DFT results

At the HSE level, PdPt2I6 [P-1] shows a calculated smallest direct band-gap energy E$_{g}$,dir of 1.47 eV.